Computed values

## Ba12Al2Zn (I4/m, No. 87)
r²SCAN+SOC results
density of states within about 0.4 eV of the Fermi energy: 1.034 states/eV per atom

## Ag4Cd2SiGeS8 (Pm)
LDA results
direction-averaged hole mass mh (harmonic mean): 0.462 m_0
energy of mixing ΔE_mix (reference states: Ag2CdSiS4 and Ag2CdGeS4, both in space group Pmn21): 0.588 meV per atom

## Sr5Zn6 (C2/m), Li substituting for Zn (site 3 of 3), 1 in 18
r²SCAN results
substitutional energy: 0.5 eV

## Y6AsN2S2(110) surface (C2/m, No. 12), 5.3 Å film
HSE06 results
density of states within about 0.2 eV of the Fermi energy: 0.517 states/eV per atom

## ZrWO4(110) surface (I4_1/amd, No. 141), 5.2 Å film
PBEsol results
specific surface energy: 1.3 J/m²

## ZrPdAs (P31m, No. 157), neutral As_i, 27-atom cell, from the pure elements
r²SCAN results
formation energy E_f: 3.0 eV

## β-ZnMoO4, Re_Zn, 1 in 4
r²SCAN+D3(BJ) results
remark: doubtful: differences from other cells or methods may come from unequal k-meshes, smearings or other settings
highest spin magnetic moment among all atomic sites: 1.337 Bohr magnetons

## ordered Cd0.2Zn0.8Se0.3S0.5Te0.2 (C2, No. 5)
HSE06 results
remark: doubtful: it includes the strain energy of another functional's geometry
energy of mixing ΔE_mix (reference states: CdZn4Se4Te and CdZn4S4Te, both in space group Imm2): 6.376 meV per atom